DFT results

We ran r2SCAN on LaEuAl2O6 [Imm2] and found that its density is 6.87 g/cc, its energy above the convex hull of competing phases is 15 meV per atom, its energy of cohesion is 6.47 eV atom⁻¹ and its total DOS at the Fermi energy is 0.08 per eV per atom.